Simulation summary

TiNbSb (Pnma, #62)
functional: GGA-PBEsol
volume: 19 Å³ per atom